First-principles data

With rev-vdW-DF2, we obtain for Pt_Mo in free-standing monolayer 2H-MoS2 (remark: not checked against measurements) a formation energy of the neutral defect referenced to fcc Pt and bcc Mo of 5.01 eV.

With rev-vdW-DF2, we obtain for the band of the Hf-N stretch of N bonded to two C and Hf (mixed with the rock of CH3 bonded to N; the higher in wavenumber of 2 such; one mode per cell) at the reacting site before the step O-H* + O-Hf(C5H5)(NMe2)2* → (O)2Hf(C5H5)(NMe2)* + HNMe2 (earlier: HfCp(NMe2)3 binds at O-H and loses NMe2 as HNMe2) on a-SiO2 (4.1 OH/nm²) (cell area 1.5 nm²) (remark: one small patch, and a learned potential made the glass) an average length of the bonds undergoing the stretching vibration of 2.015 Å.

With DFT (LDA), we obtain for P42/nmc-phase HfO2 whose cation sites are 6.25% Sr and whose O sites are 3.12% vacant, the vacancies compensating the dopant (+2% biaxial strain relative to the polar phase's (111) plane, lowest-energy orientation for this phase, one Hf30Sr2O62 SQS cell) (remark: not checked against measurements; the tetragonal cell is distorted, and is tetragonal only on average) a pseudocubic short-axis length of 5.066 Å, an intermediate edge length of the pseudocubic cell of 5.068 Å and a largest pseudocubic lattice parameter of 5.159 Å.

Calculations on an O atom (bonded to 4 Zn; 3.32 Å from the defect) at an O vacancy (charge 0; the missing O was bonded to 1 Ga and 3 Zn; nearest metals Ga at 1.4 Å, Zn at 1.7 Å, Zn at 2.0 Å, Zn at 2.2 Å and In at 2.9 Å) in a-In–Ga–Zn–O with cation ratio In:Ga:Zn = 1:1:2 with HSE06 on r2SCAN geometries (remark: such values missed their lab check; a learned potential made the glass) yield a ¹⁷O quadrupole coupling constant (C_Q) of -2.06 MHz.

Calculations on N substituting for O in an orthorhombic Hf0.5Zr0.5O2 stack between TiN(111) electrodes with 5.6 nm⁻² excess O (distance to the outermost electrode plane 1.5 Å, interface 1, neighbours: 2 Hf, 3 Ti, sheet density 6.3×10¹³ cm⁻²) with DFT (PBEsol) (remark: one site in one model; the oxide holds a little charge at the Fermi level; only its sign was checked against measurements) yield a shift in electron barrier height (positive if the EWF increases) of 0.06 eV.

Calculations on Cu4TlSe3 (#123) (crystal structure from r2SCAN) with DFT (r2SCAN) yield an average Fermi velocity of 3.66 ×10⁵ m/s.

With rev-vdW-DF2, we obtain for *AlH2Cl → *AlHCl + *H on the Al/Ni-terminated NiAl(110) facet (remark: this method puts whole depositions too far uphill) a reaction energy at infinite separation of the adsorbed species of -0.23 eV.

With PBEsol + non-self-consistent spin-orbit coupling on rescaled r2SCAN geometries, we obtain for a freestanding NW (wire axis ∥ [110], D = 0.44 nm) of Ta (#229) (temperature 300 K, axial current flow, 4 atoms in the 1D unit cell) (remark: not checked against measurements; run without spin, though it may be magnetic) a ballistic conductance Gb with EF shifted by -0.2 eV of 3.94 G₀, a ballistic conductance Gb with EF shifted by -0.1 eV of 3.99 G₀, a ballistic conductance Gb with EF shifted by +0.1 eV of 3.87 G₀ and a ballistic conductance Gb with EF shifted by +0.2 eV of 3.46 G₀.

Calculations on the elementary step MoO3* + * → MoO2* + O* on Mo(110) with harmonic transition-state theory on rev-vdW-DF2 (remark: this method missed its lab check on barriers) yield a log10(k1/s⁻¹), forward step, T = 200 °C of 9.9, a log10(k1/s⁻¹), forward step, T = 300 °C of 10.3, a log10(k1/s⁻¹), forward step, T = 400 °C of 10.7, a 300 °C reverse rate constant per site at unit coverages, log10(k/s⁻¹) of 3.7 and a log₁₀ of the surface reaction probability per collision from the gas phase at 300 °C of 0.0.

With r2SCAN-D4//PBE0-D3(BJ), we obtain for the gas-phase reaction [WOF4]2 → 2 WOF4 (remark: not checked against measurements) an enthalpy of dissociation at 298 K of 57.4 kJ mol⁻¹.

With DFT (r2SCAN), we obtain for an O atom (bonded to 1 In, 1 Ga and 2 Zn; 3.17 Å from the defect) at interstitial H (charge -1; as a hydroxyl; nearest metals Zn at 2.4 Å, In at 2.6 Å, In at 2.6 Å, Zn at 2.8 Å and In at 3.2 Å) in amorphous-phase InGaZnO4 (remark: such values missed their lab check; a learned potential made the glass; it may ionize in a larger cell; metals trap two of the electrons, and in HSE06 such forms are almost never as stable as charge +1; includes a lasting rearrangement of the glass) a ¹⁷O quadrupole coupling constant (C_Q) of -1.30 MHz and an EFG asymmetry parameter η of 0.59.

With DFT (PBEsol), we obtain for ZnO in the wurtzite structure (+1% biaxial strain in the (0001) plane of the film) (remark: not checked against measurements) a longitudinal wave velocity along the c axis at constant electric displacement of 6.18 km/s.

Calculations on an F atom (bonded to 2 Al of the surface) of reacted NF3 (split into NO (with O from the slab, with no bond to the surface) and 3 × F (on Al)) on amorphous Al2O3 with 7.2 F atoms/nm² (adsorbed at a surface density of 0.90 × 10¹⁴ per cm²) with HSE06 ΔSCF on r2SCAN+rVV10 geometries (remark: not checked against measurements; one small patch, and a learned potential made the glass; the surface is metastable, as it has a lower form; other products may be lower) yield a chemical shift ΔEb of the fluorine 1s binding energy relative to fluorine bonded to nitrogen in NF3 vapour of -1.58 eV.

With DFT (r2SCAN), we obtain for the Cu/Ti/Cu trilayer of fcc Cu(111) and hcp Ti(0001), the Ti being 7 atomic planes thick (bottom/middle/top, surface cell ratio 4:3:4, ε_max = 0.4%, in-plane rotation of close-packed rows between adjacent crystals 30° (lower interface), 30° (upper interface), twin-related leads) (remark: this method missed its lab check; an idealized interface) a work of adhesion Wad at the Ti/upper Cu interface of 3.38 J m-2.

With DFT (r2SCAN), we obtain for polar orthorhombic (Pca21) Hf0.5Zr0.5O2 with Y on 6.25% of the cation sites, Ce on 3.12% of the cation sites and compensating vacancies on 1.56% of the O sites (stress-free, one quasi-random Zr15Hf14Y2CeO63 cell, single domain, axis 1 the long one and 3 along the polarization as counted from fluorite) (remark: not checked against measurements) an elastic constant C44 of 82 GPa, an elastic constant C55 of 76 GPa and an elastic constant C66 of 109 GPa.

With DFT (r2SCAN), we obtain for an In atom (bonded to 6 O at 2.16 to 2.37 Å) in a-In–Ga–Zn–O with cation ratio In:Ga:Zn = 5:1:3 (melt-quench model no. 1, without defects) (remark: such values missed their lab check, which had only other elements; a learned potential made the glass) a QCC C_Q for In-115 of -149 MHz and an EFG asymmetry parameter η of 0.69.